With PET-MAD-S 1.6 (machine-learned potential), we obtain for rhombohedral Pb3MgS4 (space group R-3m) a ΔE_f of -0.9 eV atom⁻¹.

Calculations on the (110) surface of tetragonal Ga3FeSc4 (space group P4/mmm) (6.8 Å film) with r²SCAN yield a specific surface energy of 1.4 J/m^2.

Calculations on monoclinic NbTaGe4 (space group C2/m) with TM yield a theoretical bandgap energy of 0.0 eV.

With BEEF-vdW, we obtain for a Mg_{Zn} center in cubic ZnCo4Sc (space group F-43m) (1 in 4) a DOS within ~0.4 eV of E_F of 1.101 states/eV per atom, a DOS spin polarization near E_F of -61.60 %, a cell spin magnetic moment of 18.84 μB and a largest local magnetic moment (spin contribution) of 1.359 μB.

With WC, we obtain for an As_{Se} center (next to 1 Rh and 2 Sb) in a sheet of RhSbSe4 (1 in 24) a theoretical width of the largest electronic gap close to E_F of 0.521 eV and a theoretical occupied-unoccupied gap of 0.000 eV.

Calculations on an Y_{Sr} center in orthorhombic In3Pd4CaSr2 (space group C222) (1 in 6) with HSE06 yield a DOS within ~0.4 eV of E_F of 0.462 states/eV per atom.

With PBEsol, we obtain for the (010) surface of monoclinic BaSi2 (space group C2/m) (4.2 Å film) an electron work function of 3.8 eV.

Calculations on the (110) surface of L21 Ru2TiGe (10.6 Å film) with WC yield an electron work function of 4.4 eV.

With WC, we obtain for SnPbSi8Ge8C2 (space group P1) (remark: doubtful: it includes the strain energy of another functional's geometry) a ΔE_f of 0.2 eV atom⁻¹.

Calculations on a (10-10) film of GaF3 (about 7 Å thick, with Cl for the outermost F) with PBEsol yield an EA of 4.6 eV.

With PBEsol, we obtain for a neutral Bi-on-Te antisite in BiSbTe (space group Pnma) (24-atom cell, from the pure elements) a formation energy E_f of 0.6 eV.

Calculations on a neutral La_{i} center in triclinic La6Ge2Te3S (space group P-1) (36-atom cell, from the pure elements) with PBEsol yield a formation energy E_f of 3.1 eV.

Calculations on the (001) surface of YIrGa (space group Pnma) (7.7 Å film) with PBEsol yield a DOS within ~0.2 eV of E_F of 0.821 states/eV per atom.

Calculations on monoclinic Al2Ga3N2SbP2 (space group Cm) with HSE06 (remark: doubtful: it includes the strain energy of another functional's geometry) yield an energy of mixing ΔE_mix (reference states: Ga3Al2N2P3 and Ga3Al2N2Sb3, both in space group Cm) of 25.25 meV per atom.

Calculations on Sr2Mg2ZnCu3Si4 (space group Cm) with PET-OMat-S (machine-learned potential) yield a polycrystalline shear wave velocity of 2.982 km/s and a θ_D from elastic constants of 370.2 K.

Calculations on Cs2HgTe2 (space group Ibam) with PBEsol yield an atomic volume of 45 Å^3/atom.